HSE06 gives a pair made of a substitutional vanadium impurity at the Si site and a C-on-Si antisite defect in 4H-SiC (4H polytype, charge 0, spin 1/2, on the quasi-cubic site of Si and the quasi-cubic site of Si, about C1 symmetry, nucleus: V with 4 C at 1.96 to 1.99 Å, part of the defect and with the most spin) a N↑ − N↓ in the atom's Voronoi cell of 1.025 electrons, an integrated s spin density inside the atomic PAW sphere of 0.010 electrons and a N_d↑ − N_d↓ in the atom's PAW sphere of 0.993 electrons.
HSE06 gives the Y(Hf)-Al(Hf) associate in monoclinic HfO2 in #14 (charge -1, spin 1/2, about C1 symmetry, nucleus: Hf with 7 O at 2.02 to 2.31 Å, 2.14 Å from the atom with the most spin) (remark: this charge is never the stable one) a N↑ − N↓ in the atom's Voronoi cell of -0.017 electrons, an integrated s spin density inside the atomic PAW sphere of -0.001 electrons, an atomic p spin population ρ_p (PAW sphere) of -0.001 electrons and a N_d↑ − N_d↓ in the atom's PAW sphere of -0.017 electrons.